Formula  Space group  System  experiment  Functional  Remark  Result
V₂YLaO₈  I4̄m2  -  -  r2SCAN  -  rms displacement of La along one axis at 0 K 3.2 pm; rms displacement of La along one axis at 300 K 7.1 pm
FeLaCaO₄  C222₁  -  -  r²SCAN+U  has imaginary modes; without LO-TO splitting  highest phonon wavenumber at q = 0 (without LO–TO splitting) 748 cm^-1
cristobalite-like GeSe₂  I4̄2d  -  GeSe2 (amorphous): linear thermal expansion coefficient = 15.7 10⁻⁶/K  r²SCAN+rVV10  -  mean CLTE (100 K) 9.4 10⁻⁶/K; mean CLTE (200 K) 11.1 10⁻⁶/K; mean CLTE (300 K) 11.6 10⁻⁶/K; mean CLTE (400 K) 11.8 10⁻⁶/K; mean CLTE (500 K) 11.9 10⁻⁶/K; mean CLTE (700 K) 11.9 10⁻⁶/K
τ-AlMn  -  absolute temperature 600 K  -  r2SCAN  metallic, and in good metals electrons carry most of the heat; by PBEsol, their part is 52 W/(m K) at 300 K; the lattice part leaves out scattering by electrons, so may be too high  lattice thermal conductivity 12 W/m·K; isotopically pure lattice thermal conductivity 12 W/m·K; lattice contribution to the thermal conductivity with 100 nm grains 10 W/m·K; thermal diffusivity α (lattice only) 4.2 mm²/s; isochoric heat capacity Cv 2.90 MJ/(m³ K); anharmonic phonon line width in % of frequency (heat-capacity-weighted average) 1.4